{"formula": "TiO2", "sg": "P42/mnm", "case": "rutile-type, [001] uniaxial tension, all other stress components relaxed", "xc": "r²SCAN", "remark": "this method missed its lab check; in r2SCAN an instability sets in before the peak", "ideal tensile strength (first maximum of the true stress) [GPa]": 52.2, "ratio of theoretical strength to Young's modulus (σth/E)": 0.129}
{"formula": "(11-22) symmetric tilt boundary of hcp ruthenium with tilt axis [1-100]", "case": "tensile test perpendicular to the GB plane at 0 K with fixed in-plane lattice parameters, 44-site bicrystal 4.7 Å wide at its narrowest, GBs 13 Å apart, E_cut = 450 eV", "xc": "r²SCAN", "remark": "not checked against measurements; a rearranged structure's, as it gave way in part first, so it may depend much on the loading steps; usually a few % past an instability", "theoretical tensile strength from the maximum of the normal stress–strain curve [GPa]": 37.6}